| crystal | space group | functional | result |
|---|---|---|---|
| hexagonal NbW₃S₈ | P-6m2, hexagonal | rev-vdW-DF2 | N(E) within ~0.4 eV of EF 0.192 states/eV per atom |
| orthorhombic GaAlNSb | Pmm2, orthorhombic | DFT (r2SCAN) | enthalpy of formation -0.20 eV atom⁻¹ |
| trigonal Hf₄Cr₂CN | P-3m1, trigonal | optB88-vdW | N(E) within ~0.2 eV of EF 0.615 states/eV per atom; spin polarisation in the vicinity of the Fermi level 1.85 %; highest spin moment of any atom 2.497 Bohr magnetons |
| monoclinic CdFeCoF₆ | C2/c, monoclinic | PBE+U | highest spin moment of any atom 3.780 Bohr magnetons |